compound & case & method & remark & piezoelectric strain coefficient d$_{33}$ [pm/V] & substrate-clamped piezoelectric response d33,f along c [pm/V] \\
\hline
polar orthorhombic (Pca21) HfO2 with Sc on 9.38% of the cation sites and P on 9.38% of the cation sites & stress-free, one quasi-random Hf26Sc3P3O64 cell, single domain, axis 1 the long one and 3 along the polarization as counted from fluorite & DFT (PBEsol) & not checked against measurements; functionals disagree widely & 1.7 & -1.28 \\